Computed values

With ωB97X-D3(BJ), we obtain for the gas-phase oxygen transfer Ir(EtCp) + N2O → IrO(EtCp) + N2 an activation entropy ΔS‡ at 298 K and 1 bar (triplet pathway, relative to isolated reactants) of -162.1 J/(mol K) and a ZPE correction to ΔH‡ (triplet surface, relative to separated reactants) of -3.8 kJ/mol. With r²SCAN+rVV10, we obtain for adsorbed BCl3 on an unsupported WSe2 monolayer (coverage 0.66 per nm², intact) a closest-contact distance between adsorbate B and surface Se atoms not bonded to each other of 3.37 Å and a largest B-Cl bond length change, adsorbed minus free molecule of 0.002 Å. With transition-state theory on r²SCAN+rVV10, we obtain for the reaction O-H* + WCl5 → O-WCl4* + HCl at a full inhibitor layer of acetic acid (bound by AcOH + OH* → C2H3O2* + H2O; 5.4 per nm²), less one molecule per cell, on a-Al2O3 (7.2 OH/nm²) (1.11 nm² cell, gas at 10 Pa) (remark: not checked against measurements; from a constrained structure, not a true saddle; one patch of a glass that a learned potential made; the reference layer relaxed to a lower form; the slab has a lower form; with estimated vibrations) a log10 of the net rate per site in s⁻¹ at 250 °C, ignoring competing reactions of -16.2, a log10 of the net rate per site in s⁻¹ at 400 °C, ignoring competing reactions of -12.4 and a log10 of the net rate per site in s⁻¹ at 550 °C, ignoring competing reactions of -10.2. With r²SCAN, we obtain for a pair made of a copper interstitial and carbon substituting for silicon in low quartz (silica) (charge +1, C2 symmetry, local vibrational mode: the 2nd highest of 4, in a phonon gap) (remark: its lab check passed, but had no case like this; the structure may be metastable in r2SCAN) a harmonic isotopic shift Δν relative to ¹²C on ¹³C labeling of the defect's C atom of -15.4 cm⁻¹.